Within Boltzmann equation in r²SCAN+U, Ca2ZnFeSi4O12 (C2, monoclinic) (remark: without scattering by spins) is found to have a ratio of the best direction's lattice thermal conductivity to the worst's at 300 K by the Boltzmann equation in r2SCAN+U of 2.19, a lattice thermal conductivity in its worst direction at 300 K by the Boltzmann equation in r2SCAN+U of 3.05 W/(m K) and a mean lattice thermal conductivity in r2SCAN+U at 300 K of 4.46 W/(m K).
MgSc7S8 (Fm-3m, cubic) was studied in r2SCAN meta-GGA, where its bulk modulus equals 103 GPa.
CdMn3In8O16 (P-4m2, tetragonal) (temperature: 300, grain: 50) was studied in Boltzmann equation in r²SCAN+U, where its mean width of the phonons, as a share of their frequency, at 300 K by the Boltzmann equation in r2SCAN+U equals 1.46 % and its share of the lattice thermal conductivity that is tunnelling between modes at 300 K by the Boltzmann equation in r2SCAN+U equals 3.12 %.
Within r²SCAN+rVV10, Cs6Cd6Te11 (P1, triclinic) (gap: HSE06, wavelength: 589, thickness: 500) is found to have a calculated Kane energy of the transition across the least direct gap of 0.04 eV.
PtSi2 (Cmce) (no spin) was studied in r2SCAN meta-GGA, where its energy of formation equals -0.40 eV/atom.
Within r2SCAN meta-GGA, MnNb3Se6 (P6_322, hexagonal) is found to have an energy of formation of -1.05 eV/atom.
monoclinic copper(II) oxide (C2/c, monoclinic) was studied in Boltzmann equation in r²SCAN+U, where its share of the lattice thermal conductivity that is tunnelling between modes at 300 K by the Boltzmann equation in r2SCAN+U equals 0.39 % and its mean width of the phonons, as a share of their frequency, at 300 K by the Boltzmann equation in r2SCAN+U equals 0.87 %.
AgGaSi2As2P2 (C2) (carriers: holes) was studied in a model fitted to full electron-phonon transport (PBEsol, on bands fitted to HSE06's, with spin-orbit coupling), where its peak power factor with holes equals 12 μW/(cm K²).
CuCdMnPtO6 (Pmma, orthorhombic) was studied in r²SCAN+rVV10, where its volume equals 10.7 Å³/atom.
Within r²SCAN+rVV10, ordered K0.5Na0.5SnSb (P3m1, trigonal) is found to have a shear modulus of 16 GPa and a Young's modulus of 40 GPa.
Within r²SCAN, of the electrons alone, at long wavelengths, Li2MgHfNb2W3O18 (P1, triclinic) is found to have a birefringence of 0.069 and a refractive index of 2.200.
Within HSE06 hybrid DFT, carborundum (Pm-3n, cubic) is found to have an energy of formation of -0.03 eV/atom. As measured, SiC (phase not stated) has a formation enthalpy of -65.3 kJ/mol (298 K).
Within r²SCAN+rVV10, NaSbTe2(10-17) surface (R-3m, rhombohedral) is found to have a surface energy of 0.38 J/m2.
HgZn2BeSe4 (I-42m, tetragonal) was studied in HSE06 hybrid DFT, where its calculated band gap equals 2.13 eV.
HfBe2C2 (P-3m1, trigonal) was studied in a learned potential, on a structure that the potential relaxed and DFT didn't, where its volume by a learned potential, on a structure that it relaxed and DFT didn't equals 9.16 Å³ per atom, its formation energy by a learned potential, on a structure that it relaxed and DFT didn't equals -0.589 eV per atom and its energy above rivals by a learned potential, on a structure that it relaxed and DFT didn't equals 65 meV per atom.
Within r2SCAN meta-GGA, La2O2(O2) (Immm) is found to have a shear modulus of 28 GPa and a Young's modulus of 77 GPa.
Within HSE06 with spin-orbit coupling where it matters, over all directions, germanium monoselenide (P2_1/m, monoclinic) (carriers: electrons) is found to have a mean electron mass of 0.15 m_e.
Zr6ON2 (Pnnm) was studied in anisotropic Eliashberg theory in r²SCAN, where its superconducting temperature by anisotropic Eliashberg theory in r2SCAN equals 5.0 K.
Within PBE0, ordered Hf0.5Zr0.5O2 (Cmmm, orthorhombic) is found to have a net moment of 0.00 μB/atom.
Within DD-r²SCANH with spin-orbit coupling, CdGa4ON4 (P3m1, trigonal) is found to have an excess of the least direct gap over the band gap by DD-r2SCANH of 0.00 eV.
Within r²SCAN+rVV10, SnMo2O8 (P2_1/c, monoclinic) (temperature: 300) is found to have a lattice thermal conductivity along c at 300 K by the Boltzmann equation in r2SCAN of 8.86 W/(m K).
Within r²SCAN+rVV10, ScGe2SbTe6 (R3, rhombohedral) is found to have a calculated band gap of 1.04 eV.
Y3Zn2Al2Si4 (P6_3/mmc, hexagonal) was studied in Meep, on r²SCAN, where its wire-grid extinction ratio at 365 nm equals 34.8 dB and its wire-grid transmittance at 365 nm equals 64 %.
Within Boltzmann equation in PET-OMat, on a structure that the potential relaxed and DFT didn't, vanadium(III) oxyfluoride (Pnma, orthorhombic) (temperature: 300) is found to have a mean lattice thermal conductivity at 300 K by the Boltzmann equation in a learned potential of 10.43 W/(m K), a lattice thermal conductivity in its best direction at 300 K by the Boltzmann equation in a learned potential of 19.58 W/(m K), a lattice thermal conductivity in its worst direction at 300 K by the Boltzmann equation in a learned potential of 5.65 W/(m K), a ratio of the best direction's lattice thermal conductivity to the worst's at 300 K by the Boltzmann equation in a learned potential of 3.47, a mean lattice thermal conductivity with one isotope of each element at 300 K by the Boltzmann equation in a learned potential of 10.43 W/(m K) and a mean width of the phonons, as a share of their frequency, at 300 K by the Boltzmann equation in a learned potential of 1.67 %.
Within r2SCAN meta-GGA, NaNi4O5 (R-3m) is found to have a density of 6.00 g/cm³, an energy above competing phases of 33 meV/atom, a cohesive energy of 4.62 eV/atom and a states at Fermi level of 0.37 per eV per atom.
BeSnP2 (I-42d, tetragonal) was studied in r²SCAN+rVV10, where its bulk modulus equals 81 GPa.
Cu2BeO3 (Pmmn) was studied in HSE06, on the structure from r²SCAN+U+rVV10, of the electrons alone, at long wavelengths, where its refractive index equals 2.301 and its birefringence equals 0.144.
Within r2SCAN meta-GGA, half-Heusler MgPtSb is found to have a width of the clear window above the lowest plasmon of 0.00 eV, a width of the hyperbolic range of photon energy of 0.00 eV, a chroma C* of 36, a lightness L* of 55, a redness a* of 36 and a yellowness b* of -4.
Within r²SCAN+rVV10, SbSF (P2_1/c, monoclinic) is found to have a shear modulus of 17 GPa and a Young's modulus of 39 GPa.
Within HSE06 hybrid DFT, ordered Sn0.5Si0.5F3 (R-3m, rhombohedral) is found to have a calculated band gap of 6.42 eV.
calcium pyrotantalate (Fd-3m, cubic) was studied in r2SCAN meta-GGA, where its shear modulus equals 108 GPa and its Young's modulus equals 266 GPa.
Hf3CuSi3As3 (P4/nmm, tetragonal) was studied in r2SCAN meta-GGA, where its density equals 8.90 g/cm³, its energy above competing phases equals 13 meV/atom, its cohesive energy equals 5.25 eV/atom and its states at Fermi level equals 0.19 per eV per atom.